DFT results

crystal & symmetry & case & functional & substitutional energy [eV] \\
\hline
ZnRhTi & P$\bar{3}$m1, #164 & Hf replacing Ti, substituted fraction x = 1/12 & r2SCAN+D3(BJ)-ATM & 0.1 \\